Computed values

CuSc4AlTe8 [P-42m]
functional: r2SCAN
formation energy per atom: -0.91 eV/atom

CuGeAs2 [I-42d]
functional: PBEsol
formation energy per atom: 0.03 eV/atom

Ti4AuC2S [P-6m2]
functional: PBEsol
formation energy per atom: -1.05 eV/atom

ScYPtGa [Amm2]
functional: HSE06
formation energy per atom: -1.04 eV/atom